First-principles data

amorphous Ta<sub>2</sub>O<sub>5</sub> with 4.7 OH/nm², reaction O-H* + Ru(cymene)(chd) → O-Ru(chd)(cymene·H)* (Ru(cymene)(chd) = (1,3-cyclohexadiene)(p-cymene)ruthenium), supercell area 1.27 nm², p<sub>gas</sub> = 10 Pa | transition-state theory on r2SCAN+rVV10 (remark: this method missed its lab check on sticking probabilities; a lower path may exist; one patch of a glass that a learned potential made; the slab has a lower form; with estimated vibrations) | log₁₀ of the Arrhenius prefactor for the surface reaction starting from the adsorbed state, in s⁻¹, at 250 °C: 12.0 | log10 k<sub>fwd</sub> (k<sub>fwd</sub> in s⁻¹, adsorbed reactant) at 250 °C: -2.7
clean Ru(0001), bis(acetylacetonato)dicarbonylruthenium adsorbed on a full inhibitor layer of butanethiol (bound by BuSH → C4H9S* + ½ H2; 5.7 per nm²), less one molecule per cell,, simulation cell cross-section 1.57 nm² | optB88-vdW//r2SCAN+rVV10 (remark: not checked against measurements) | energy of molecular adsorption, with negative values meaning bound: -1.06 eV
amorphous WO<sub>3</sub> surface bearing 4.1 OH groups per square nanometer, a model of the native oxide on W metal, reaction O-H* + Hf(NMe2)4 → O-Hf(NMe2)3* + HNMe2 (Hf(NMe2)4 = tetrakis(dimethylamido)hafnium) at a full inhibitor layer of butylphosphonic acid (bound by BuPO3H2 + OH* → PC4H10O3* + H2O; 1.4 per nm²), less one molecule per cell,, simulation cell cross-section 1.46 nm² | HSE06-D3(BJ)//r2SCAN+rVV10 (remark: not checked against measurements; from a constrained structure, not a true saddle; its electronic state is in doubt; may be too low, as electrons probably enter the slab's coarsely sampled conduction band; one patch of a glass that a learned potential made; the true top may be higher) | transition-state energy relative to the separated reactants: -0.51 eV | inhibitor-induced shift in transition-state energy (inhibited minus uninhibited surface, each at its best site): 0.74 eV
wurtzite CoO(0001) with 5.7 bridging OH per nm² (a model of native cobalt oxide), reaction Ru(tmm)(CO)3 → C7H5O3Ru* + H* (by C-H scission, and then H2O leaves to the gas; Ru(tmm)(CO)3 = tricarbonyl(trimethylenemethane)ruthenium) at a full inhibitor layer of 3-hexyne (bound by hexyne + H* → C6H11*; 2.8 per nm²), supercell area 1.40 nm², p<sub>gas</sub> = 10 Pa | transition-state theory on HSE06-D3(BJ)//r2SCAN+rVV10 (remark: not checked against measurements; with estimated vibrations) | Arrhenius activation energy for product desorption into the gas phase at 250 °C: 1.19 eV | log10 of the rate coefficient for desorption of the gaseous product in s⁻¹ at 250 °C: 5.2
methylated amorphous SiO2 (a model of SiOCH), with 2.8 Si-CH3 and 1.4 OH per nm², carrying the product of O-H* + CoCp(CO)2 → O-Co(CO)2* + CpH, reaction Co(CO)2* + H2 → CoH(CO)2* + H* (with that H on an atom that held the fragment), simulation cell cross-section 1.45 nm² | HSE06-D3(BJ)//r2SCAN+rVV10 (remark: not checked against measurements; a structure isn't fully relaxed; one patch of a glass that a learned potential made; the slab may have a lower form) | transition-state energy relative to the separated reactants: 0.24 eV | reaction energy to the adsorbed products, relative to the separated reactants: -0.20 eV
a-Si<sub>3</sub>N<sub>4</sub> surface at coverages of 4.3 nm⁻² for F and 4.3 nm⁻² for NH, reaction N-H* + RuCp2 → N-Ru(C5H5)* + CpH (RuCp2 = bis(cyclopentadienyl)ruthenium), supercell area 1.16 nm², p<sub>gas</sub> = 10 Pa | transition-state theory on r2SCAN+rVV10 (remark: this method missed its lab check on sticking probabilities; a higher saddle may lie on the way; its edge-sharing tetrahedra may be unusually reactive; one patch of a glass that a learned potential made; the slab has a lower form) | Arrhenius activation energy of the reaction from the adsorbed state at 250 °C: 2.37 eV | log₁₀ of the Arrhenius prefactor for the surface reaction starting from the adsorbed state, in s⁻¹, at 250 °C: 12.9 | log10 k<sub>fwd</sub> (k<sub>fwd</sub> in s⁻¹, adsorbed reactant) at 250 °C: -10.0 | log10 k<sub>r</sub> (reverse reaction, k<sub>r</sub> in s⁻¹) at 250 °C: 4.8 | lg(r<sub>f</sub> / s⁻¹) per site, reverse reaction excluded, T = 250 °C: -16.8
Cu2O(100) with 5.6 bridging OH per nm² (a model of copper's native oxide), carrying the product of O-H* + Ru(EtCp)(dmpd) → O-Ru(EtCp)* + Hdmpd, reaction Ru(EtCp)* + H2 → RuH* + EtCpH, simulation cell cross-section 1.43 nm² | optB88-vdW//r2SCAN+rVV10 (remark: not checked against measurements; a spin crossing wasn't calculated; the precursor's own reaction is doubtful) | activation barrier from the adsorbed state: 1.13 eV | transition-state energy relative to the separated reactants: 1.03 eV | largest barrier from any local minimum along the path: 1.06 eV
clean Mo(110), MoCl5 adsorbed on a full inhibitor layer of (dimethylamino)dimethyl(octyl)silane (bound by SiMe2(nOct)(NMe2) → SiC12H28N* + ½ H2; 2.6 per nm²), simulation cell cross-section 1.54 nm² | optB88-vdW//r2SCAN+rVV10 (remark: not checked against measurements; the adsorbed precursor is ionized, so this holds only at about one per cell) | energy of molecular adsorption, with negative values meaning bound: -2.34 eV
amorphous Al2O3 with 7.2 OH per nm², reaction O-H* + SiMe2(NMe2)2 → O-SiMe2(NMe2)* + HNMe2 (SiMe2(NMe2)2 = bis(dimethylamino)dimethylsilane), 1.11 nm² cell, gas at 10 Pa | transition-state theory on HSE06-D3(BJ)//r2SCAN+rVV10 (remark: r2SCAN+rVV10 missed its lab check on sticking probabilities; one patch of a glass that a learned potential made; the slab has a lower form) | log10 k<sub>r</sub> (reverse reaction, k<sub>r</sub> in s⁻¹) at 250 °C: 0.6
clean W(110), MoCl5 adsorbed on a full inhibitor layer of butanethiol (bound by BuSH → C4H9S* + ½ H2; 6.1 per nm²), less one molecule per cell,, supercell area 1.48 nm², p<sub>gas</sub> = 10 Pa | transition-state theory on r2SCAN+rVV10 (remark: not checked against measurements; it binds more strongly between the inhibitors; the adsorbed precursor is ionized, so this holds only at about one per cell; the reference layer relaxed to a lower form; with estimated vibrations) | log10 of the equilibrium fractional coverage by the intact molecule at 400 °C, ignoring reactions: 0.0
clean Cu(111), reaction AlH3(NMe3) → AlH3* + NMe3* (AlH3(NMe3) = trihydrido(trimethylamine)aluminium) at a full inhibitor layer of aniline (bound by aniline → C6H6N* + ½ H2; 5.4 per nm²), simulation cell cross-section 1.48 nm² | r2SCAN+rVV10 (remark: not checked against measurements; a surface atom is drawn up, over an unknown barrier; an inhibitor lifts off the surface, over an unknown barrier; from a constrained structure, not a true saddle; includes a rearrangement of the surface; other bonds change too) | transition-state energy relative to the separated reactants: 2.29 eV | activation barrier from the adsorbed state: 2.59 eV | inhibitor-induced shift in transition-state energy (inhibited minus uninhibited surface, each at its best site): 3.46 eV
clean TiN(100) surface, MoO2Cl2 adsorbed on a full inhibitor layer of benzaldehyde (bound by benzaldehyde → benzaldehyde*; 2.2 per nm²), simulation cell cross-section 1.78 nm² | transition-state theory on r2SCAN+rVV10 (remark: not checked against measurements; its electronic state is in doubt; with estimated vibrations) | Arrhenius E<sub>des</sub> for intact molecular desorption at 400 °C: 1.98 eV | log10 of the desorption prefactor of the molecularly adsorbed species in s⁻¹ at 400 °C: 19.1 | log10 of the molecular desorption rate constant in s⁻¹ at 250 °C: 0.0 | log10 of the molecular desorption rate constant in s⁻¹ at 400 °C: 4.3 | log10 of the molecular desorption rate constant in s⁻¹ at 550 °C: 7.0
amorphous HfO<sub>2</sub> with 6.7 OH/nm², trichloro(cyclopentadienyl)hafnium adsorbed on a full inhibitor layer of aniline (bound by aniline + OH* → C6H6N* + H2O; 4.2 per nm²), less one molecule per cell,, supercell area 1.19 nm², p<sub>gas</sub> = 10 Pa | transition-state theory on rev-vdW-DF2//r2SCAN+rVV10 (remark: not checked against measurements; one patch of a glass that a learned potential made; with estimated vibrations) | log10 of the equilibrium fractional coverage by the intact molecule at 250 °C, ignoring reactions: -8.6
Ge(100)-(2×1):H with one H per dimer atom, reaction MoO2Cl2 → MoO2Cl* + Cl*, supercell area 1.28 nm², p<sub>gas</sub> = 10 Pa | transition-state theory on HSE06-D3(BJ)//r2SCAN+rVV10 (remark: r2SCAN+rVV10 missed its lab check on sticking probabilities; a lower path may exist; the product can fall back, so it assumes a further step that takes 1 s; with estimated vibrations) | log10 of the net turnover frequency in s⁻¹ at 150 °C, neglecting competing reactions: -14.5 | log10 of the net turnover frequency in s⁻¹ at 250 °C, neglecting competing reactions: -12.2 | log10 of the net turnover frequency in s⁻¹ at 350 °C, neglecting competing reactions: -12.3 | log10 of the net turnover frequency in s⁻¹ at 450 °C, neglecting competing reactions: -12.4
bare NiSi(010), in the setting Pnma, whose b is the shortest axis, reaction Ru(EtCp)2 → C14H17Ru* + H* (by C-H scission; Ru(EtCp)2 = bis(ethylcyclopentadienyl)ruthenium) at a full inhibitor layer of aniline (bound by aniline → C6H6N* + H*; 2.7 per nm²), less one molecule per cell,, 1.13 nm² cell, gas at 10 Pa | transition-state theory on optB88-vdW//r2SCAN+rVV10 (remark: not checked against measurements; crowded by its periodic images; the slab has a lower form; with estimated vibrations) | log10 k<sub>fwd</sub> (k<sub>fwd</sub> in s⁻¹, adsorbed reactant) at 250 °C: 0.8
amorphous MoO3 with 4.1 OH per nm² (a model of molybdenum's native oxide), carrying the product of O-H* + Mo(NtBu)2(NMe2)2 → O-Mo(NtBu)2(NMe2)* + HNMe2, reaction Mo(NtBu)2(NMe2)* + H2 → MoH(NtBu)2* + HNMe2, simulation cell cross-section 1.46 nm² | rev-vdW-DF2//r2SCAN+rVV10 (remark: not checked against measurements; one patch of a glass that a learned potential made) | reaction energy from the separated reactants to the separated products: 1.03 eV
Si(100)-(2×1):H with one H per dimer atom, reaction Si-H* + Hf(OiPr)4 → Si-Hf(OiPr)3* + iPrOH (Hf(OiPr)4 = tetraisopropoxohafnium), supercell area 2.36 nm², p<sub>gas</sub> = 10 Pa | transition-state theory on rev-vdW-DF2//r2SCAN+rVV10 (remark: this method missed its lab check on sticking probabilities; with estimated vibrations) | log10 of the net turnover frequency in s⁻¹ at 150 °C, neglecting competing reactions: -7.9 | log10 of the net turnover frequency in s⁻¹ at 250 °C, neglecting competing reactions: -6.9 | log10 of the net turnover frequency in s⁻¹ at 350 °C, neglecting competing reactions: -6.2 | log10 of the net turnover frequency in s⁻¹ at 450 °C, neglecting competing reactions: -5.7
Si<sub>0.5</sub>Ge<sub>0.5</sub>(100)-2×1 surface with one hydrogen atom bonded to each end of every dimer, reaction Si-H* + SiH3Cl → Si-SiH3* + HCl, simulation cell cross-section 1.22 nm² | r2SCAN+rVV10 (remark: one random arrangement of the alloy) | length of the Si-Si bond formed in the reaction, product geometry: 2.33 Å
clean TiSi<sub>2</sub>(001) with the C54 structure, reaction C4H10O3P* + H2 → BuPO3H2 + H* at a full inhibitor layer of butylphosphonic acid (bound by BuPO3H2 → PC4H10O3* + H*; 3.8 per nm²), supercell area 1.57 nm², p<sub>gas</sub> = 10 Pa | transition-state theory on r2SCAN+rVV10 (remark: this method missed its lab check on layers' densities and losses; a higher saddle may lie on the way; may be too slow, as its settled product isn't used; the loss may only thin the layer; the slab has a lower form) | log10 of the net turnover frequency in s⁻¹ at 150 °C, neglecting competing reactions: -34.5 | log10 of the net turnover frequency in s⁻¹ at 250 °C, neglecting competing reactions: -25.9 | log10 of the net turnover frequency in s⁻¹ at 350 °C, neglecting competing reactions: -20.0 | log10 of the net turnover frequency in s⁻¹ at 450 °C, neglecting competing reactions: -15.8
bare TiC(100), reaction [C4H9S]* + Hf(NMe2)4 → NMe2* + [C4H9S]Hf(NMe2)3 (Hf(NMe2)4 = tetrakis(dimethylamido)hafnium) at a full inhibitor layer of butanethiol (bound by BuSH → C4H9S* + H*; 2.5 per nm²), less one molecule per cell,, 1.21 nm² cell | r2SCAN+rVV10 (remark: not checked against measurements; crowded by its periodic images; from a constrained structure, not a true saddle) | activation barrier from the adsorbed state: 1.46 eV
clean Rh(111), reaction Ru(EtCp)2 → Ru(EtCp)* + EtCp* (Ru(EtCp)2 = bis(ethylcyclopentadienyl)ruthenium) at a full inhibitor layer of aniline (bound by aniline → C6H6N* + ½ H2; 3.0 per nm²), simulation cell cross-section 0.99 nm² | optB88-vdW//r2SCAN+rVV10 (remark: not checked against measurements; an unconfirmed saddle; crowded by its periodic images; its electronic state is in doubt; r2SCAN+rVV10's magnetism here may be an artefact; the inhibitors move aside, over an unknown barrier) | activation barrier from the adsorbed state: 3.96 eV